Simulation summary

Sr₈Ni₃N₈ [No. 12]; HSE06; calculated minimum vertical gap between the valence and conduction bands 1.42 eV